Compound  Space group  System  Functional  Result
Ti₅Nb (010) surface  Amm2, orthorhombic  9.8 Å film  HSE06  calculated band gap 0.00 eV
Ag₂ZnSnS₂Te₂  Fmm2, orthorhombic  -  HSE06  calculated gap between filled and empty levels 0.195 eV